First-principles data

Within B3LYP-D4/C-PCM, scission of the In-O linkage in In(OH)$_{2}$(H$_{2}$O)-OZn(OH)(H$_{2}$O)$_{2}$, a cluster model for an oxide containing In, Ga, Zn or Sn such as IGZO or ITO, by HF in water (3 additional explicit waters, etchant concentration 1 mol/L, via initial coordination of the entering group to the metal) (remark: this method missed its lab check; the metal has fewer neighbors than in many solids, so may react far more easily than its film; the metal may hold too few waters; ωB97M-V's barriers on metals are below measured ones; forms with a further bridge, which can be much lower, were left out) is found to have a Gibbs energy change at 25 °C on going from the structure at the foot of the ωB97M-V barrier to the one at its top of 39.1 kJ/mol. Within B3LYP-D4/C-PCM, the aqueous cleavage of the Si-O bond of Si(OH)3-OH by H3PO4 (no further explicit waters, etchant at 1 mol/L, associative path) (remark: this method missed its lab check) is found to have a Gibbs energy change at 25 °C on going from the structure at the foot of the ωB97M-V barrier to the one at its top of 63.3 kJ/mol. acid hydrolysis of the Sn–N bond by aqueous H$_{3}$O⁺ in the Sn(OH)$_{3}$-NHSn(OH)$_{3}$ cluster model of an oxidized tin nitride surface (1 M etchant, +3 explicit H2O, hydrolytic cleavage) was studied in B3LYP-D4/C-PCM (remark: this method missed its lab check; rough, as its top isn't a saddle; the metal has fewer neighbors than in many solids, so may react far more easily than its film; the metal may hold too few waters; ωB97M-V's barriers on metals are below measured ones; forms with a further bridge, which can be much lower, were left out), where its Gibbs energy change at 25 °C on going from the structure at the foot of the ωB97M-V barrier to the one at its top equals 56.2 kJ/mol. Within B3LYP-D4/C-PCM, the aqueous cleavage of the Hf-O bond of Hf(OH)2F-OHf(OH)3 (a cluster model of HfO2) by H3PO4 (3 further explicit waters, etchant at 1 mol/L, a path on which the metal first binds the new group) (remark: this method missed its lab check; the metal has fewer neighbors than in many solids, so may react far more easily than its film; the metal may hold too few waters; ωB97M-V's barriers on metals are below measured ones; forms with a further bridge, which can be much lower, were left out) is found to have a Gibbs energy change at 25 °C on going from the structure at the foot of the ωB97M-V barrier to the one at its top of 36.3 kJ/mol. the aqueous oxidation of the Si-H bond of Si-H on the dimer of a nine-atom cage cut from Si(100) and capped with H (a cluster model of silicon) by peracetic acid (single-step oxidation in 1 M etchant, 3 extra water molecules treated explicitly) was studied in B3LYP-D4/C-PCM (remark: this method missed its lab check), where its Gibbs energy change at 25 °C on going from the structure at the foot of the ωB97M-V barrier to the one at its top equals 123.2 kJ/mol. Si–Sb bond breaking in the Sb-doped Si model cluster SiF$_{3}$–SbH$_{2}$ by HF$_{2}$⁻ in water (explicit solvation by 3 further H2O, 1 mol dm⁻³ etchant, by an associative mechanism) was studied in B3LYP-D4/C-PCM (remark: this method missed its lab check), where its Gibbs energy change at 25 °C on going from the structure at the foot of the ωB97M-V barrier to the one at its top equals 33.6 kJ/mol. Within B3LYP-D4/C-PCM, the breaking of the Sc-N bond in a cluster model of ScN, Sc(OH)$_{2}$(H$_{2}$O)-NHSc(OH)$_{2}$(H$_{2}$O), on reaction with H$_{3}$PO$_{4}$ in the aqueous phase (3 additional explicit waters, etchant concentration 1 mol/L, via initial coordination of the entering group to the metal) (remark: this method missed its lab check; the metal has fewer neighbors than in many solids, so may react far more easily than its film; the metal may hold too few waters; ωB97M-V's barriers on metals are below measured ones; forms with a further bridge, which can be much lower, were left out) is found to have a Gibbs energy change at 25 °C on going from the structure at the foot of the ωB97M-V barrier to the one at its top of 66.7 kJ/mol. the aqueous cleavage of the Si-O bond of Si(SiH3)3-OH (a cluster model of silicon) by acid hydrolysis with H3O⁺ (explicit solvation by 3 further H2O, 1 mol dm⁻³ etchant, by an associative mechanism) was studied in B3LYP-D4/C-PCM (remark: this method missed its lab check; rough, as its top isn't a saddle; probably too high, as the hydronium must stay beside the bond), where its Gibbs energy change at 25 °C on going from the structure at the foot of the ωB97M-V barrier to the one at its top equals 82.1 kJ/mol. the breaking of the Sn-O bond in a cluster model of SnO$_{2}$, SnF$_{3}$-OSn(OH)$_{3}$, on reaction with H$_{3}$PO$_{4}$ in the aqueous phase (3 additional explicit waters, etchant concentration 1 mol/L, via initial coordination of the entering group to the metal) was studied in B3LYP-D4/C-PCM (remark: this method missed its lab check; rough, as its top isn't a saddle; the metal has fewer neighbors than in many solids, so may react far more easily than its film; the metal may hold too few waters; ωB97M-V's barriers on metals are below measured ones; forms with a further bridge, which can be much lower, were left out), where its Gibbs energy change at 25 °C on going from the structure at the foot of the ωB97M-V barrier to the one at its top equals 68.6 kJ/mol. Within B3LYP-D4/C-PCM, the Si-N cleavage reaction in silicon nitride wet etching by aqueous H$_{2}$PO$_{4}$⁻ (model cluster SiH(OH)$_{2}$-NHSiH$_{3}$) (explicit solvation by 3 further H2O, 1 mol dm⁻³ etchant, by an associative mechanism) (remark: this method missed its lab check; ωB97M-V's Si-N barriers are far below those from measured etch rates) is found to have a Gibbs energy change at 25 °C on going from the structure at the foot of the ωB97M-V barrier to the one at its top of 60.8 kJ/mol. Within B3LYP-D4/C-PCM, the Ta-O hydrolysis step in acidic wet etching of Ta$_{2}$O$_{5}$ (modeled by the TaO(OH)$_{2}$-OTaO(OH)$_{2}$ cluster) with aqueous H$_{3}$O⁺ (1 M etchant, +6 explicit H2O, hydrolytic cleavage) (remark: this method missed its lab check; the metal has fewer neighbors than in many solids, so may react far more easily than its film; the metal may hold too few waters; ωB97M-V's barriers on metals are below measured ones; forms with a further bridge, which can be much lower, were left out) is found to have a Gibbs energy change at 25 °C on going from the structure at the foot of the ωB97M-V barrier to the one at its top of 60.3 kJ/mol. Within B3LYP-D4/C-PCM, the aqueous oxidation of the Ge-Ge bond of Ge(OGeH3)3-GeH3 (a cluster model of germanium under its native oxide) by H2O2 (3 further explicit waters, etchant at 1 mol/L, multistep oxidation) (remark: this method missed its lab check; ωB97M-V's barriers for Ge and SiGe are far above those from measured etch rates) is found to have a Gibbs energy change at 25 °C on going from the structure at the foot of the ωB97M-V barrier to the one at its top of 104.7 kJ/mol.